Calculated properties

crystal & system & theory & remark & result \\
\hline
AlN(10$\bar{1}$0) fully covered with Al–NH$_{2}$ and N–H groups (one adsorbate per top-layer Al or N) & band of the antisymmetric Al-N stretch of NH bonded to three Al (one mode per cell) at the reacting site after the step N-H* + Hf(NEtMe)4 → N-Hf(NEtMe)3* + HNEtMe, 0.9 nm² surface cell & PBEsol & not checked against measurements; the product may have lower forms; rough, from few k-points & sum of the two in-plane components of the infrared intensity per cell 230 km/mol \\
clean (110) surface of molybdenum & band of the bend of CH bonded to two C and Ru (mixed with the bend of CH bonded to two C and two Mo; the 6th highest in wavenumber of 6 such; 4 modes per cell) at the reacting site after the step RuCp2 → Ru(C5H5)* + C5H5*, 1.1 nm² surface cell & PBEsol & not checked against measurements; the product may have lower forms & IR intensity per cell with the field normal to the surface 48 km/mol \\